PBEsol run on Si: silicon with 2 C, 1 N and 1 H added, and 1 Si removed, structure 3b1be9 finished: total energy change from the initial state = -0.49 eV